When FrNH2 [P2_1/m] is calculated with r²SCAN, the field gradient Vzz (H) is 3.82 ×10²¹ V/m², the field gradient's asymmetry (H) is 0.12, the quadrupole coupling size (H) is 0.264 MHz and the highest NQR line (H) is 0.206 MHz.

When Nb12Pd3In [Pmmm] is calculated with r²SCAN, the unscreened plasma energy of free electrons is 2.52 eV, the least unscreened plasma energy over polarisations is 2.09 eV, the lowest plasmon is 17.15 eV, the plasmonic quality −ε1/ε2 at 633 nm is 0.24, the sunlight absorbed by an opaque piece is 32 % and the daylight through a 10 nm film is 13 %.

When BaPdPtIn2 [P4/nmm] is calculated with r²SCAN, the density is 9.03 g/cm³.

We ran r²SCAN on Fe4NiGa2 [R-3m] and found that its shear modulus is 75.3 GPa, its Young's modulus is 195 GPa, its Poisson ratio is 0.30, its density is 8.29 g/cm³, its hydrostatic bulk modulus is 160 GPa and its universal anisotropy index is 2.0.

We ran r²SCAN on Ca2Fe2P2N [C2/m] and found that its shear modulus is 48.5 GPa, its Young's modulus is 120 GPa, its Poisson ratio is 0.24, its density is 3.86 g/cm³, its hydrostatic bulk modulus is 75.3 GPa and its universal anisotropy index is 0.37.

When CeSi2P6 [Cmc2_1] is calculated with HSE06, the calculated band gap is 1.4 eV.

We ran r²SCAN on BaIr2Ga9 [P6/mmm] and found that its resistivity times mean free path along worst axis is 39.0 ×10⁻¹⁶ Ω m².

When Hf4AlC2S [P-6m2] is calculated with r²SCAN, the volume is 16 Å³ per atom.